DFT results

Formula; Case; Theory; Remark; Result
the reaction CH2C(O)CHC(C)O* → CH2C(O)CHCC* + O* on Ru(10-11); -; harmonic transition-state theory on optB88-vdW//rev-vdW-DF2; the same calculation in rev-vdW-DF2 missed its lab check on barriers; "log10 of the forward rate constant in s⁻¹ at 200 °C 4.1; log10 of the forward rate constant in s⁻¹ at 300 °C 5.8; log10 of the forward rate constant in s⁻¹ at 400 °C 7.0; log10(k_rev/s⁻¹) at 300 °C, per site at unit coverages -1.6"
H–N bond scission in adsorbed NH to give adatoms on Mo(110) precovered with NH at 7.1 nm⁻²; 1.12 nm² cell; harmonic transition-state theory on optB88-vdW//rev-vdW-DF2; "the same calculation in rev-vdW-DF2 missed its lab check on clean surfaces' barriers; the layer rearranges into a higher form than its reference, and a lower one may exist; the layer has a lower arrangement that the search missed; the search may have missed a lower arrangement of the layer"; "log10 of the forward rate constant in s⁻¹ at 200 °C 1.6; log10 of the forward rate constant in s⁻¹ at 300 °C 3.7; log10 of the forward rate constant in s⁻¹ at 400 °C 5.1"